Computed values

ScNiH3 (space group Cmcm)
functional: r2SCAN meta-GGA
volumetric mass density: 4.54 g/cm³
energy relative to the most stable decomposition products: -31 meV atom⁻¹
cohesive energy Ec: 3.65 eV per atom
DOS(EF): 0.31 per eV per atom

BeSi3Y2 (space group P6/mmm, hexagonal), spin-orbit: if heavy
functional: r2SCAN meta-GGA
r2SCAN resistivity of a square wire of width 8 nm at 300 K, including any spin-orbit correction: 42.5 micro-ohm cm

Be2MgN6Ti4 (space group R3m, rhombohedral)
functional: r2SCAN meta-GGA
formation enthalpy: -1.62 eV per atom

Ir7Li6Os8 (space group R-3m, rhombohedral), treated as non-magnetic
functional: r2SCAN meta-GGA
calculated bandgap: 0.00 eV

B8CrRu3 (space group P-6m2, hexagonal), spin-orbit: if heavy
functional: anisotropic Eliashberg theory in r2SCAN
anisotropic Migdal–Eliashberg critical temperature Tc (r²SCAN, SOC-corrected where applicable): 0.0 K

LiCuO2 (space group I41/amd)
functional: r2SCAN+U+rVV10
average linear thermal expansion coefficient at 300 K from r2SCAN+U in the full quasi-harmonic approximation: 16.4 ×10⁻⁶ K⁻¹
absolute ratio of negative- to positive-Grüneisen mode contributions to thermal expansion at 300 K, calculated with r²SCAN+U: 0.00 %

Ca4N3Zr (space group P2_1/m, monoclinic), wavelength: 633, thickness: 10
functional: r2SCAN, for the best-conducting or the mean polarisation
remark: above a zero of ε1 at 1.51 eV that is too damped to count
energy of the lowest-lying plasmon mode for the most conducting or the mean polarization: 11.86 eV

Al3As3SZn (space group Pmn2_1, orthorhombic)
functional: HSEsol
remark: without LO-TO splitting
maximum zone-center phonon frequency (no LO-TO splitting): 389 cm^-1

LiMg2Be8AlN8 (space group P312)
functional: HSE06 hybrid DFT
formation enthalpy: -1.13 eV per atom

Ca3Hg3Sb4 (space group I-43d, cubic), temperature: 300, bands: hse06, carriers: electrons, doping: 19
functional: strained cells' levels (r2SCAN, without spin-orbit coupling)
electron deformation potential: 0.9 eV

lithium niobite (LiNbO2)
functional: r2SCAN, of the electrons alone, at long wavelengths
n_max − n_min: 1.344
index of refraction (n): 2.874

CaO6V2 (space group Pmn2_1, orthorhombic), start: r²SCAN, carriers: electrons
functional: G0W0@r2SCAN, with spin-orbit coupling where it matters, at 300 K
n-type DOS effective mass md* at the G₀W₀ level: 2.74 mₑ

Ra2CuO3 (space group Cmcm)
functional: an independent-particle absorption spectrum (r2SCAN+U)
theoretical maximum solar cell efficiency for a film 100 nm thick: 25.6 %

CaKO4V (space group P2_1/c, monoclinic)
functional: HSE06 hybrid DFT
calculated direct gap Eg^dir: 5.64 eV
volumetric mass density: 2.13 g/cm³
energy relative to the most stable decomposition products: 32 meV atom⁻¹

Cd2Nb2O7 (space group Fd-3m)
functional: r2SCANh
formation enthalpy: -2.36 eV per atom

Ba3Bi4O12 (space group Im-3m)
functional: r2SCAN meta-GGA
lowest plasma energy Ep over electric-field directions: 3.12 eV
ratio of the two largest principal plasma energies (smaller/larger): 1
solar absorptance αs (flat surface): 61 %
T_vis (daylight, 10 nm thick film): 84 %
localized surface plasmon resonance quality factor −ε1/ε2 at 633 nm: 0.00
reflectance at 633 nm: 7 %

Ba2CePtO6 (space group Fm-3m)
functional: HSE06 hybrid DFT
highest zone-centre vibrational wavenumber from HSE06, excluding the LO shift: 761 cm^-1
IR intensity of the strongest mode (HSE06): 8449 km/mol per formula unit
ΣI_IR/V (all modes, HSE06): 77.36 km/mol per Å³
HSE06-calculated ratio of the strongest infrared line's strength to the summed strength of all lines: 74 %
HSE06 frequency of the most intense IR mode: 544 cm^-1

PbS4Sr3 (space group I4/mmm, tetragonal), carriers: both
functional: HSE06 with spin-orbit coupling where it matters, averaged at 300 K
average hole effective mass (HSE06): 0.25 mₑ

Mo2S3 (space group P-1, triclinic)
functional: r2SCAN+rVV10
net magnetization: 0.00 Bohr magnetons per atom

TiGeAs (space group P4/nmm)
functional: r2SCAN meta-GGA
shear modulus: 85 GPa
Young's modulus (Y): 208 GPa

K5Te (space group Pmmn), (001) surface
functional: r2SCAN meta-GGA
γ_surf: 0.06 J m-2

CrCsF7Mn (space group C2, monoclinic)
functional: r2SCAN+U
shear modulus: 28 GPa
Young's modulus (Y): 69 GPa

As2BeSi (space group Pmc2_1, orthorhombic), carriers: holes
functional: full matrix elements in PBEsol, on HSE06's bands
hole mobility calculated with full matrix elements: 1200 cm²/(V s)

Ca2CuO6Te (space group P2_1/c, monoclinic)
functional: r2SCAN+U
mean atomic volume: 11.8 Å3/atom